Compound & Case & Method & Result \\
\hline
gaseous SiCl3(dmp) & dmp: 3-dimethylaminopropyl & PBE0-D3(BJ) & min. d(Si-Cl) (central atom–ligand) 2.043 Å; largest Si-Cl separation between central Si and a ligand Cl 2.065 Å; Si-L bond length (L bound through C) 1.860 Å; Si-L bond length (L bound through N) 3.064 Å; IAO atomic charge at the Si center 1.14 e; Bader partial charge on the Si centre 2.89 e \\
gaseous SiCl4(NHMe2) & - & PBE0-D3(BJ) & min. d(Si-Cl) (central atom–ligand) 2.079 Å; largest Si-Cl separation between central Si and a ligand Cl 2.110 Å; Si-L bond length (L bound through N) 2.128 Å; IAO atomic charge at the Si center 1.11 e; Bader partial charge on the Si centre 2.94 e \\
gaseous SiCl3(StBu)⁻ & doublet, in loosely held pieces, anion of: (tert-butanethiolato)trichlorosilane & ωB97X-D3(BJ) & shortest Si–Cl distance 2.095 Å; Si-S internuclear distance 1.976 Å \\